Calculated properties

H3PO4-aided aqueous reaction of water with the SiO2 model cluster Si(OH)3-OSi(OH)F2 that breaks the Si–O bond, with 3 extra explicit water molecules and 1 M etchant, via an associative route by ωB97M-V/C-PCM//B3LYP-D4 (remark: this method missed its lab check) -> ΔG‡(TS2, H transfer) measured from the separated reactants at 25 °C 74.8 kJ/mol, second-intermediate free energy referenced to the free reactants (adduct, 25 °C) 68.3 kJ/mol
the aqueous cleavage of the In-O bond of In(OH)2(H2O)-OSn(OH)3 (a cluster model of an oxide of In, Ga, Zn or Sn, such as IGZO or ITO) by oxalic acid, 3 further explicit waters, etchant at 1 mol/L, a path on which the metal first binds the new group by LC-ωPBE-D3(BJ)/SMD//B3LYP-D4 (remark: this method missed its lab check; no saddle was found, so a constrained structure stands in for it; includes the metal's uptake of water; the metal may hold too few waters; forms with a further bridge, which can be much lower, were left out) -> Gibbs energy at 25 °C of the second transition state, where the indium–oxygen bond forms, referenced to infinitely separated reactants -87.0 kJ/mol
the aqueous cleavage of the Si-Br bond of Si(SiH3)3-Br (a cluster model of silicon after a halogen's etch) by HF, 1 further explicit water, etchant at 1 mol/L, associative path by ωB97M-V/SMD//B3LYP-D4 (remark: this method missed its lab check; no saddle was found, so a constrained structure stands in for it; in ωB97M-V/SMD it lies below a neighboring minimum, so is no barrier from that side) -> ΔG of TS2 vs. separated reactants (Si–Br cleavage, 25 °C) 28.6 kJ/mol
aqueous-phase scission of the silicon–oxygen bond in Si(OH)2F-OSiH3 (a molecular model for SiO2) by the HF2⁻ ion, with 6 extra explicit water molecules and 1 M etchant, via an associative route by ωB97M-V/SMD//B3LYP-D4 (remark: this method missed its lab check; in ωB97M-V/SMD it lies below a neighboring minimum, so is no barrier from that side) -> ΔG‡(TS2, H transfer) measured from the separated reactants at 25 °C 26.5 kJ/mol
acidic Ga–Sb hydrolysis (cluster: GaCl2(H2O)-SbH2, model for: GaSb, etchant: aq. H3O⁺), explicit solvation by 3 extra waters, 1 molar etchant, hydrolytic mechanism by ωB97M-V/SMD//B3LYP-D4 (remark: this method missed its lab check; the vibrations don't confirm a saddle; includes the metal's uptake of water; the metal may hold too few waters) -> ΔG of TS2 vs. separated reactants (Ga–Sb cleavage, 25 °C) 45.1 kJ/mol
aqueous cleavage of the Si-N bond of Si(OSiH3)(NH2)2-NHSiH3 (a cluster model of silicon oxynitride) by HO2⁻ (keeping its O-O bond), with 3 extra explicit water molecules and 1 M etchant, via an associative route by PBE0-D3(BJ)/SMD//B3LYP-D4 (remark: this method missed its lab check; in ωB97M-V/SMD it lies below a neighboring minimum, so is no barrier from that side) -> ΔG‡(TS2, H transfer) measured from the separated reactants at 25 °C 35.7 kJ/mol
aqueous H2O2 with HCl oxidizing the Ge-Ge bond of the germanium model cluster GeH(GeH3)(OH)-GeH3, 3 additional explicit water molecules, 1 M preassociated etchant, stepwise oxidation by r²SCAN-D4/SMD//B3LYP-D4 (remark: this method missed its lab check; in ωB97M-V/SMD it lies below a neighboring minimum, so is no barrier from that side) -> ΔG‡(TS2, H transfer) measured from the separated reactants at 25 °C 25.1 kJ/mol
aqueous cleavage of the Hf-N bond of Hf(NH2)3-NHHf(NH2)3 (a cluster model of a nitrogen-rich nitride of Hf) by HF2⁻, with 3 extra explicit water molecules and 1 M etchant, route where the new group first attaches to the metal by ωB97M-V/SMD//B3LYP-D4 (remark: this method missed its lab check; includes the metal's uptake of water; the metal may hold too few waters; forms with a further bridge, which can be much lower, were left out) -> ΔG‡(TS2, H transfer) measured from the separated reactants at 25 °C -381.1 kJ/mol, Gibbs free energy of TS3 (Hf-F bond formation) relative to the separated reactants at 25 °C -361.8 kJ/mol